{"formula": "Cu2Sn", "sg": "P4/nmm", "xc": "PBEsol+SOC", "density of states within about 0.2 eV of the Fermi energy [states/eV per atom]": 0.325}
{"formula": "HfV2C2N", "sg": "P3m1", "case": "using the HfTi2C2N cell parameters", "xc": "r²SCAN-L", "density of states within about 0.2 eV of the Fermi energy [states/eV per atom]": 0.426}
{"formula": "Pt3Se4Te2", "sg": "P3m1", "case": "-0.8% [11-20] uniaxial strain", "xc": "OFR2", "density of states within about 0.2 eV of the Fermi energy [states/eV per atom]": 0.304}
{"formula": "Hf2Ge", "sg": "I4/mcm", "case": "+0.5% [110] uniaxial strain", "xc": "optB88-vdW", "density of states within about 0.2 eV of the Fermi energy [states/eV per atom]": 0.352, "total energy per atom referenced to zero strain [meV/atom]": 0.315, "tension-positive uniaxial stress [GPa]": 1.016}
{"formula": "RuRh3", "sg": "Cmmm", "xc": "TPSS", "density of states within about 0.2 eV of the Fermi energy [states/eV per atom]": 1.215, "Fermi velocity averaged over the Fermi surface [10⁵ m/s]": 4.900}
{"formula": "VCo3Al2", "sg": "P4/mmm", "case": "-1.2% [001] uniaxial strain", "xc": "DFT (LDA)", "density of states within about 0.2 eV of the Fermi energy [states/eV per atom]": 1.127, "spin polarization ratio near the Fermi energy [%]": 25.33, "largest atomic spin magnetic moment [μ_B]": 0.406}
{"formula": "Ni2PdGe", "sg": "P4/mmm", "xc": "rVV10", "density of states within about 0.2 eV of the Fermi energy [states/eV per atom]": 0.577, "Fermi velocity averaged over the Fermi surface [10⁵ m/s]": 1.545}
{"formula": "MnGaGe", "sg": "P4/nmm", "case": "-0.8% [100] uniaxial strain", "xc": "DFT (r2SCAN)", "density of states within about 0.2 eV of the Fermi energy [states/eV per atom]": 0.504, "spin polarization ratio near the Fermi energy [%]": -21.46, "largest atomic spin magnetic moment [μ_B]": 3.278, "total energy per atom referenced to zero strain [meV/atom]": 0.190, "tension-positive uniaxial stress [GPa]": -0.635, "measured": "unstrained MnGaGe (Cu2Sb type, P4/nmm): ordered moment 1.66 μB (for Mn, M(I) site)"}
{"formula": "Ru2AlSi2", "sg": "P-3m1", "case": "using the Co2AlSi2 cell parameters", "xc": "DFT (r2SCAN)", "density of states within about 0.2 eV of the Fermi energy [states/eV per atom]": 0.438}
{"formula": "Zr3RhGa5", "sg": "P-62m", "xc": "DFT-PBEsol", "density of states within about 0.2 eV of the Fermi energy [states/eV per atom]": 0.385, "VRH shear modulus G [GPa]": 75.18, "Young's modulus (Voigt–Reuss–Hill average) [GPa]": 191.1, "C11 [GPa]": 213.8, "C12 [GPa]": 92.31, "C13 [GPa]": 105.3}
{"formula": "rock salt ZrC", "sg": "Fm-3m", "xc": "DFT (LDA)", "density of states within about 0.2 eV of the Fermi energy [states/eV per atom]": 0.155, "Fermi velocity averaged over the Fermi surface [10⁵ m/s]": 5.568}
{"formula": "Nb2ZrTiN4", "sg": "P3m1", "case": "using the Hf2ZrTiN4 cell parameters", "xc": "DFT (r2SCAN)", "density of states within about 0.2 eV of the Fermi energy [states/eV per atom]": 0.290}
{"formula": "VAu", "sg": "P4/nmm", "case": "on the lattice of TiAu", "xc": "r²SCAN+SOC", "density of states within about 0.2 eV of the Fermi energy [states/eV per atom]": 0.714, "largest atomic spin magnetic moment [μ_B]": 0.953, "largest single-atom μ_orb (magnitude) [μ_B]": 0.002}
{"formula": "MgLa2", "sg": "Cmcm", "case": "+1% (001) biaxial strain, out-of-plane dimension fixed", "xc": "r²SCAN+D3(BJ)", "density of states within about 0.2 eV of the Fermi energy [states/eV per atom]": 1.115}
{"formula": "rutile RuO2", "case": "+1.5% [100] uniaxial strain", "xc": "hybrid DFT (HSE06)", "density of states within about 0.2 eV of the Fermi energy [states/eV per atom]": 0.184, "total energy per atom referenced to zero strain [meV/atom]": 1.023, "tension-positive uniaxial stress [GPa]": 2.155}
{"formula": "Ti3MoIr2", "sg": "Cmmm", "xc": "DFT-PBEsol", "density of states within about 0.2 eV of the Fermi energy [states/eV per atom]": 0.434, "VRH shear modulus G [GPa]": 102.4, "Young's modulus (Voigt–Reuss–Hill average) [GPa]": 267.9, "Drude plasma energy ħω_p averaged over directions [eV]": 3.846, "directionally averaged resistivity–mean free path product [10⁻¹⁶ Ω m²]": 15.60, "Hill-averaged Poisson ratio": 0.308}